Calculated properties

Formula, Space group, System, measured, Theory, Remark, Result
LaTa2Ru3, P4/mmm, -, -, HSE06, -, density of states within about 0.2 eV of the Fermi level 0.530 states/eV per atom
Li₃TaSe₃S, "Cm, No. 8", -, -, PET-OMAD-S (machine-learned potential), -, volume 23.7 Å³/atom
Cs₂Li₂ThO₄, "C2/m, No. 12", -, -, HSE06, -, bulk modulus 48 GPa
HgSe, "P3₂21, No. 154", under uniaxial strain of -1.5% in the [11̄00] direction, unstrained HgSe (F-43m): band gap 0.0 eV (zero-gap material), SCAN0, -, calculated smallest direct gap 2.905 eV
Ca₂SnF₈, "C2/m, No. 12", +2.25% [010]/[001] shear strain, -, r2SCAN, -, energy relative to the unstrained cell 0.350 meV/atom; shear stress 0.360 GPa
Ca₂AlSbO₆, "C2/m, No. 12", -, -, PBEsol, -, lowest optical phonon at the zone centre (negative if imaginary) 83.00 cm⁻¹; mean electronic relative permittivity 3.981; long-wavelength refractive index (mean over directions) 1.995
1T-TaS₂, -, "ε = +3.6% along [112̄0], all other strain components zero", -, rVV10, -, lowest optical phonon at the zone centre (negative if imaginary) 188.7 cm⁻¹
ZrSn2SSe5, P3m1, -, -, MS-PBEl, doubtful: it includes the strain energy of another functional's geometry, formation energy -0.69 eV/atom